Compound & Space group & Case & Theory & Remark & CBM effective mass [m0] \\
\hline
Li6NAs & P-6m2 & - & DFT (PBEsol) & doubtful: the gap is so narrow that the bands may be inverted & 0.29 \\
indium gold sulfide InAuS$_{3}$ & Cc & -1.5% biaxial strain in the (001) plane & DFT (PBEsol) & - & 0.68 \\
SnHf$_{2}$SiO$_{8}$ & Immm & - & DFT (PBE) & - & 0.38 \\
cesium lithium vanadium sulfide Cs$_{2}$LiVS$_{4}$ & Fddd & - & GLLB-SC & - & 1.81 \\
zinc platinum oxide ZnPtO$_{3}$ & Cmcm & - & DFT (r2SCAN) & - & 0.95 \\
cubic perovskite RbZnF$_{3}$ & Pm$\bar{3}$m & +1% biaxial strain in the (111) plane & DFT (PBE) & - & 0.42 \\
BaPO$_{3}$ & P2$_{1}$/c & - & AM05 & doubtful & 4.20 \\
Zn$_{2}$NCl & P3m1 & - & rSCAN & doubtful: the gap is so narrow that the bands may be inverted & 0.09 \\